{"formula": "hafnium zirconate", "sg": "P2₁, monoclinic", "xc": "PBEsol", "mean distance from the Zr site to its 7 nearest neighbours [Å]": 2.154}
{"formula": "monoclinic zirconium(IV) oxide", "xc": "PBEsol", "mean distance from the Zr site to its 7 nearest neighbours [Å]": 2.152}
{"formula": "HfZr₃Si₄", "sg": "Pm, monoclinic", "xc": "PBE", "mean distance from the Zr site to its 7 nearest neighbours [Å]": 2.785}
{"formula": "Hf₃Zr₅Si₈", "sg": "Pm, monoclinic", "xc": "PBE", "mean distance from the Zr site to its 7 nearest neighbours [Å]": 2.783}
{"formula": "ZrTi₃Si₄", "sg": "Pm, monoclinic", "xc": "PBEsol", "mean distance from the Zr site to its 7 nearest neighbours [Å]": 2.696}
{"formula": "HfZr₃Si₂Ge₂", "sg": "Pm, monoclinic", "xc": "PBE", "mean distance from the Zr site to its 7 nearest neighbours [Å]": 2.812}